Calculated properties

SnGeO4 (space group Cmmm), (100) surface, 6.5 Å film / rigid-ion Morse (force field) / surface energy γ 2.00 J m-2
beta-NiH(110) slab, d_slab = 15.8 Å / PET-OMat-S (machine-learned potential) / surface energy γ 1.50 J m-2